| compound | space group | system | method | remark | result | experiment |
|---|---|---|---|---|---|---|
| Cu2In9O2N6 | I-4m2 | - | r2SCAN | - | calculated density 6.93 g cm⁻³; signed distance to the hull of all other phases (positive above) 147 meV per atom; cohesive energy of the solid 3.60 eV/atom; density of states at the Fermi energy 0.13 per eV per atom | - |
| Ba7SrCaSi12O15(CN2)6N8 | P1, no. 1 | - | PBE0 | - | heat of formation -1.78 eV/atom | - |
| BeAl2CSe2 | I-4m2, no. 119 | - | HSE06 | - | computed Eg (direct) 2.68 eV | - |
| GaVO4 (gallium vanadate) | C2/m, no. 12 | - | r²SCAN+U | - | computed Eg (direct) 3.15 eV | - |
| barium aluminum germanide (Ba3Al2Ge4) | C2/m, no. 12 | - | r2SCAN | - | magnetization M 0.00 μB/atom | - |
| B6O7N5H11 | P21 | gap: HSE06, wavelength: 589, thickness: 500 | an independent-particle absorption spectrum (r²SCAN, shifted to HSE06's gap) | - | computed optical absorption edge minus bandgap 0.62 eV; refractive index at a wavelength of 589 nm 1.60; refractive-index anisotropy at 589 nm 0.221 | - |
| indium hafnium tantalum oxide (InHfTaO6) | P42nm, no. 102 | temperature: 300 | r2SCAN | - | r2SCAN-BTE phonon thermal conductivity at 300 K, maximised over all directions 12.79 W/m-K; average lattice thermal conductivity κL at 300 K without isotope scattering (Boltzmann transport equation, r2SCAN) 12.48 W/m-K; 4-phonon to total scattering rate ratio for heat-carrying modes (phonon BTE, r2SCAN, 300 K) 5.7 %; mean free path above which phonons carry half of the heat at 300 K (Boltzmann transport, r²SCAN) 48.5 nm; lattice thermal conductivity along the a axis at 300 K from the Boltzmann transport equation with r2SCAN 12.21 W/m-K; b-axis lattice thermal conductivity at 300 K from the Boltzmann transport equation with r2SCAN 12.21 W/m-K | - |
| Sb2O2BrF | P-1 | - | r²SCAN+rVV10 | - | compression modulus 22 GPa | - |
| Mn3SbTe2 | Cm | - | r2SCAN | the magnetic order is undecided | magnetization M 0.00 μB/atom | - |
| lithium copper arsenide (Li2CuAs) | P63/mmc, no. 194 | - | r2SCAN | - | magnetization M 0.00 μB/atom | - |
| intermetallic TaVTc2 | Fm-3m, no. 225 | - | r2SCAN | - | magnetization M 0.00 μB/atom | - |
| Li2ZnAl2(CN2)5 | C222, no. 21 | - | B3LYP, of the electrons alone, at long wavelengths | - | Δn 0.483 | - |
| ZnSeO4 | I-4 | - | r²SCAN+rVV10 | - | calculated density 3.62 g cm⁻³; signed distance to the hull of all other phases (positive above) 57 meV per atom; cohesive energy of the solid 3.66 eV/atom | - |
| sodium magnesium niobium oxide (Na2MgNb4O8) | P2/c, no. 13 | - | HSE06 | - | magnetization M 0.00 μB/atom | - |
| gallium chromium oxide (GaCrO3) | R3c, no. 161 | (11-20)-oriented surface | r2SCAN | - | specific surface energy 1.93 J m-2 | - |
| calcium hafnium zirconium nitride (CaHfZrN3) | P-3m1, no. 164 | - | r2SCAN | - | heat of formation -1.85 eV/atom | - |
| scandium oxide (Sc3O4) | Cmmm, no. 65 | - | PBEsol | - | computed band gap Eg 0.00 eV | - |
| CmTiMoO6 | Pna21, no. 33 | - | HSE06, on the structure from r²SCAN+U, of the electrons alone, at long wavelengths | - | refraction index 2.373; Δn 0.078 | - |
| ZrSn3O8 | P2/m | - | r²SCAN, at 300 K with vibrations | - | equilibrium volume at 300 K (r2SCAN + phonons) 12.39 Å3/atom | - |
| LaY3Rh3PtSbTe3 | Amm2, no. 38 | temperature: 600, bands: hse06, carriers: holes, doping: 19 | AMSET without the carriers' screening of phonons (r²SCAN's bands fitted to HSE06's, with spin-orbit coupling) | - | AMSET-predicted Seebeck coefficient α at nh = 10¹⁹ cm⁻³ and T = 600 K 277 uV/K; peak thermoelectric power factor (PF) for holes calculated with AMSET at 600 K 32.8 μW/(cm K²); (S²σ)_max for hole doping along the highest-PF axis (AMSET, T = 600 K) 36.7 μW/(cm K²); best-to-worst-axis S²σ ratio at 600 K from AMSET, at the hole concentration that maximises the best-axis S²σ 1.3; maximum p-type thermoelectric figure of merit at 600 K (assumed κL) 1.02 | - |
| Si4P4SeS | Cm, no. 8 | - | r2SCAN | - | calculated density 2.77 g cm⁻³; signed distance to the hull of all other phases (positive above) 23 meV per atom; cohesive energy of the solid 4.06 eV/atom | - |
| sodium calcium tantalum oxide (NaCaTa2O6) | Pmn21, no. 31 | - | r2SCAN | - | compression modulus 167 GPa | - |
| Hg2Ni3O8 | C2/m | temperature: 300 | Boltzmann equation in r²SCAN+U | - | average lattice thermal conductivity at 300 K from the Boltzmann transport equation with r2SCAN+U 6.54 W/m-K; r2SCAN+U BTE phonon thermal conductivity κph in the direction of poorest heat conduction at 300 K 4.71 W/m-K; ratio of maximum to minimum directional lattice thermal conductivity at 300 K from the Boltzmann transport equation with r2SCAN+U 1.89; mean fractional linewidth ⟨Γ/ω⟩ at T = 300 K from the r2SCAN+U phonon Boltzmann equation 1.18 %; κC/(κP + κC) at T = 300 K (r2SCAN+U phonon BTE) 3.93 % | - |
| lead scandium telluride (PbSc3Te6) | C2/m, no. 12 | - | r2SCAN | - | computed band gap Eg 0.00 eV | - |
| Fe2CoAl | F-43m | - | r2SCAN | - | cell volume per atom 11.6 Å3/atom | - |
| CuZnAuSiTe4 | I-4, no. 82 | - | HSE06+D3 | - | computed Eg (direct) 1.39 eV; calculated density 6.75 g cm⁻³; signed distance to the hull of all other phases (positive above) 16 meV per atom | - |
| YSb2O4Cl | P4212, no. 90 | gap: HSE06, wavelength: 193, period: 100, width: 30, height: 150 | r²SCAN with the gap of HSE06, with independent particles | - | thin-film refractive index (n) at λ = 193 nm 2.60; k_film(193 nm) 1.44 | - |
| intermetallic Ac3ThBi4 | C2/m, no. 12 | - | r2SCAN | - | magnetization M 0.00 μB/atom | - |
| iron aluminum fluoride (FeAlF5) | Cmcm, no. 63 | - | r²SCAN+U | - | shear modulus 47 GPa; Young's modulus of elasticity 123 GPa | - |
| platinum telluride (PtTe6) | R-3, no. 148 | - | r²SCAN+rVV10 | - | shear modulus 21 GPa; Young's modulus of elasticity 56 GPa | - |
| BaAg2GeS4 | I-42m, no. 121 | - | HSE06 | - | computed band gap Eg 1.66 eV | band gap 2.12 eV (tetragonal) |
| indium niobium sulfide (InNb3S6) | P6322, no. 182 | - | r²SCAN, from the Fermi surface | - | ⟨ωp⟩ 2.05 eV | - |